We ran r²SCAN on the (10-10) face of CuTm3GeS7 (space group #173) (remark: perhaps lowered by a distortion) and found that its surface energy is 0.7 J m⁻².